DFT results

crystal & system & functional & remark & result \\
\hline
MFM capacitor at V = 0 (film: Pca21 Hf$_{0.5}$Zr$_{0.5}$O$_2$ (001), both electrodes: Mo (110)) & 8 cation planes thick, ordered alloy, bcc Mo strained to fit the film, abrupt single-domain model, polarization counted from cubic fluorite, with 1 O added for each outermost cation at its top interface & PBEsol on r²SCAN+rVV10 geometries & not checked against measurements & difference in average electron barrier height of the two interfaces (polarization up minus down) -0.08 eV \\
FE Hf$_{0.5}$Zr$_{0.5}$O$_2$(111) (Pca2_1) between (111)-oriented platinum plates with no voltage across them & 6 cation planes thick, ordered alloy, fcc Pt strained to fit the film, abrupt single-domain model, polarization counted from cubic fluorite, with 1 O removed for each outermost cation at its top interface & RPBE on r²SCAN+rVV10 geometries & not checked against measurements; an electrode reconstructed & difference in average electron barrier height of the two interfaces (polarization up minus down) -0.28 eV; ΔE (P$_{up}$ state minus P$_{down}$ state) 0.53 J m⁻² \\
orthorhombic (Pca2_1) Hf$_{0.5}$Zr$_{0.5}$O$_2$(001) ferroelectric capacitor with Ti-terminated TiN(111) electrodes at zero bias & 8 cation planes thick, ordered alloy, rock-salt TiN strained to fit the film, abrupt single-domain model, polarization counted from cubic fluorite, with Ta in place of all the outermost cations and 1/2 O added for each outermost cation at its top interface & LDA on r²SCAN+rVV10 geometries & not checked against measurements & difference in average electron barrier height of the two interfaces (polarization up minus down) 0.15 eV; ΔE (P$_{up}$ state minus P$_{down}$ state) -0.35 J m⁻² \\
RuAl/Hf$_{0.5}$Zr$_{0.5}$O$_2$/RuAl capacitor (polar Pca2_1 (001) film, (110) electrodes, short-circuited) & 8 cation planes thick, ordered alloy, CsCl-type RuAl strained to fit the film, abrupt single-domain model, polarization counted from cubic fluorite, with 1/2 F added for each outermost cation at its top interface & RPBE on r²SCAN+rVV10 geometries & not checked against measurements & difference in average electron barrier height of the two interfaces (polarization up minus down) 0.27 eV; ΔE (P$_{up}$ state minus P$_{down}$ state) -0.29 J m⁻² \\
wurtzite-phase Al$_{0.67}$Sc$_{0.33}$N(0001) layer between two platinum (111) contacts held at the same potential & 8 cation planes thick, ordered alloy with zigzag chains of the rarer cation, fcc Pt strained to fit the film, abrupt single-domain model, with Nb in place of the metal of the electrode's first plane at its top interface & LDA on r²SCAN+rVV10 geometries & not checked against measurements; an electrode reconstructed & difference in average electron barrier height of the two interfaces (polarization up minus down) 0.17 eV; ΔE (P$_{up}$ state minus P$_{down}$ state) 2.67 J m⁻² \\